DFT results

[N12-SX] SrTe2 (I4/mcm), (100) facet, 10.4 Å thin film: computed band gap = 1.75 eV
[PET-MAD-S 1.6 (machine-learned potential)] Pd3Ta (P21/m): bulk elastic modulus = 195 GPa
[LDA] W2VB2 (P4/mbm), Ti replacing vanadium (Ti(V)), 1-in-6 replacement: N(E) within ~0.4 eV of EF = 0.456 states/eV per atom
[PET-MAD-S 1.6 (machine-learned potential)] PdAu2Ag5 (Pbam), neutral Au-on-Pd antisite, 32-atom cell, from the pure elements: defect formation energy = 0.16 eV
[r²SCAN+D3(BJ)-ATM] La2GeI2 (R-3m), P replacing Ge (P(Ge)), 1-in-7 replacement (remark: doubtful): total spin magnetic moment of the cell = 0.458 Bohr magnetons, largest atomic spin magnetic moment = 0.014 Bohr magnetons
[r2SCAN] CuMoTi2 (P4/mmm), Mg replacing Ti (Mg(Ti)), 1-in-16 replacement: unit cell dimension a = 3.174 Å, lattice parameter c = 6.011 Å, mean distance between the dopant and its 14 nearest neighbours = 2.906 Å, atomic volume change ΔΩ/Ω0 = 0.428 %
[rVV10] PbCdSeTe (P1): unit cell dimension a = 4.480 Å, b = 9.921 Å, lattice parameter c = 10.18 Å
[r²SCAN+D3(BJ)] Ti2Hf3Se10 (P-3m1), neutral Se vacancy defect (Vac(Se)) (site 1 of 5), 45-atom simulation cell, with respect to the elemental phases: defect formation energy = 4.01 eV